First-principles data

HISS run on Ni3AgSn2Sb (nickel silver tin antimonide) (space group Cm, #8), ε_biax = +3% in the (100) plane, all other strains zero finished: theoretical bandgap energy = 0.00 eV
rSCAN run on Nb3HfO8 (niobium hafnium oxide) (space group Pmmm, #47) finished: average DOS within approximately ±0.4 eV of the Fermi level = 0.423 states/eV per atom
DFT-PBEsol run on K2NaGeOF5 (space group I4mm, #107), under biaxial strain of +2.25% in the (110) plane finished: CBM effective mass = 0.57 m_0
DFT-PBEsol run on Sn3STe2 (space group C2/m), on the lattice of Ge3STe2 finished: Hill-averaged shear modulus G_H = 32.26 GPa, polycrystalline Young's modulus (Hill) = 87.09 GPa, Hill-averaged Poisson ratio = 0.350, longitudinal acoustic velocity (polycrystalline average) = 4.332 km s⁻¹, shear sound speed (polycrystalline) = 2.082 km s⁻¹, elastic-constant Debye temperature T_D = 241.8 K